Simulation summary

With DFT-r2SCAN, we obtain for triclinic Mo2GdKO8 in P-1 a shear modulus of 28 GPa and a Young's modulus of 71 GPa.
Calculations on AgScTe2 in P-421m with r²SCAN+rVV10 yield a magnetic moment of 0.0 μB/atom.
Calculations on orthorhombic Sn4RhSr in Cmcm with r²SCAN+rVV10 yield a volume of 25 Å³/atom.
With DFT-r2SCAN, we obtain for rhombohedral Zr5C3Bi2 in R-3m a calculated band gap of 0.0 eV.
Calculations on rhombohedral AlZnPS in R3m with r²SCAN+rVV10 yield a volume of 20 Å³/atom.
With DFT-r2SCAN, we obtain for a (001)-oriented monoclinic V23ZrSc4Ge24 surface in C2 a surface energy of 1.7 J/m2.
Calculations on a (10-1)-oriented triclinic MgBi4O8 surface in P-1 with DFT-r2SCAN yield a surface energy of 0.4 J/m2.
Calculations on the (0001) surface of Ga4V2O9 in P-3c1 with r²SCAN+U (remark: with the H2O split) yield an adsorption energy of H2O on a metal or metalloid ion of -1.46 eV and an adsorption energy of CO on a metal or metalloid ion less that of H2O of 1.01 eV.
With DFT-r2SCAN, we obtain for a (20-1)-oriented monoclinic NiNb2Si2 surface in C2/m (ISPIN = 1) a work function of 4.5 eV.
Calculations on orthorhombic KTeF5 in Pbcm with r²SCAN+rVV10 yield a bulk modulus of 18 GPa.
Calculations on tetragonal NiMg4 in I4/m with DFT-r2SCAN yield a volume of 19 Å³/atom.
With DFT-r2SCAN, we obtain for a (30-2)-oriented monoclinic Nb3Nd2Si4 surface in P21/c a work function of 3.5 eV.
With DFT-r2SCAN, we obtain for rhombohedral NiGeO3 in R-3 a volume of 10 Å³/atom.
Calculations on rhombohedral InCdAsS in R3m with DFT-r2SCAN yield an energy of the cheapest swap of two unlike atoms of 0.66 eV.
Calculations on tetragonal Ca2Rb3F7 in P42/mnm with DFT-r2SCAN yield a volume of 19 Å³/atom.
Calculations on Ca7Sn16IrO32 in P1 with DFT-r2SCAN (remark: the magnetic order is undecided) yield a magnetic moment of 0.0 μB/atom.